[TASK] W on Hf's site near the interface of amorphous HfO2 on monolayer WSe2, 1.8 Å into the amorphous HfO2 from interface 1, at a site bonded to 5 O (remark: one site in one model; shallow levels aren't counted; includes a wider rearrangement of the stack): most stable charge state for E_F at the valence band maximum of monolayer WSe2 = 2 e, ground-state defect charge q with ε_F at the monolayer WSe2 conduction-band minimum = 1 e
[HSE06+D3(BJ)] an O vacancy near the interface of amorphous Al2O3 on monolayer WSe2, 4.8 Å into the amorphous Al2O3 from interface 1, at a site bonded to 3 Al (remark: one site in one model; shallow levels aren't counted; includes a wider rearrangement of the stack; a lower structure may be missing): most stable charge state for E_F at the valence band maximum of monolayer WSe2 = 2 e, ground-state defect charge q with ε_F at the monolayer WSe2 conduction-band minimum = 0.00 e